Calculated properties

With MACE-MPA-0 (machine-learned potential), we obtain for Pb₈Sn₂SeS₅Te₄ in Amm2 (remark: doubtful: the cell and its end members may not have kept one structure) an energy of mixing from Pb4SnSe3Te2 and Pb4SnS3Te2 in the I4mm structure of 1.808 meV/atom.